{"formula": "Sn₃Rh₂IrMn₃Ti₃", "sg": "Imm2, #44", "xc": "r2SCAN+rVV10", "ΔH_mix relative to TiMnRhSn (F4̄3m) and TiMnIrSn (F4̄3m) [meV/atom]": -0.372}
{"formula": "ordered Hg₀.₂Zn₀.₈Te", "sg": "P3m1, #156", "xc": "MACE-MPA-0 (machine-learned potential)", "bulk modulus K [GPa]": 44}
{"formula": "SnNi₂Sb", "sg": "R3̄m, #166", "case": "fixed Au₂SnSb cell", "xc": "PBEsol", "min. optical phonon freq. at Γ (imag. as negative) [cm^-1]": -75.57}
{"formula": "C₃IN", "sg": "P2₁/m, #11", "xc": "HSE06+D3", "theoretical energy band gap [eV]": 4.32}